[DFT-PBE] Pb4SSe3 [Imma, No. 74] (remark: doubtful: the gap is so narrow that the bands may be inverted): conduction-band effective mass = 0.12 m₀
[DFT (LDA)] ScGe2SbTe5 [P3m1, No. 156] (remark: doubtful: the gap is so narrow that the bands may be inverted): conduction-band effective mass = 0.19 m₀
[PBEsol+D3(BJ)] Ga5Al3Se8 [P3m1, No. 156]: conduction-band effective mass = 0.52 m₀
[DFT-PBEsol] cadmium monosulfide (CdS) [P6_3mc, No. 186]: conduction-band effective mass = 0.11 m₀; vs measured: CdS (wurtzite, zincblende): electron mass = 0.21 m_e (300 K)
[DFT-PBEsol] InGaS2, nanosheet, -0.5% biaxial strain in its plane: conduction-band effective mass = 0.22 m₀
[DFT (LDA)] alpha-LiFeO2-type lithium indate, at 20 GPa: conduction-band effective mass = 0.36 m₀
[rev-vdW-DF2] SnGeSSe [Pm, No. 6], +1% biaxial strain in the (001) plane: conduction-band effective mass = 0.36 m₀
[DFT-PBEsol] AgAlO2 [P63/mmc]: conduction-band effective mass = 0.50 m₀
[DFT-PBE] K2PtC2 [P-3m1]: conduction-band effective mass = 0.26 m₀
[LAK] BaCaTi2O6 [P4/mmm, No. 123], on the lattice of BaCaHf2O6 (remark: doubtful): conduction-band effective mass = 0.75 m₀
[optB86b-vdW] K3NaTe2O6 [P-3], -1.2% biaxial strain in the (0001) plane: conduction-band effective mass = 1.18 m₀
[DFT-PBEsol] CaBaH4 [P-6m2, No. 187]: conduction-band effective mass = 0.42 m₀